GGA-PBEsol run on FePt3Pd3 (Cm), on the lattice of FeCo3Pd3 finished: nearest-neighbor distance averaged over all atoms = 2.550 Å, mean distance between the platinum site and the 12 closest atoms = 2.618 Å
GGA-PBEsol run on YGa3 (Pm-3m, cubic) finished: frequency of the lowest Γ-point optical mode (negative values denote imaginary frequencies) = 90.27 1/cm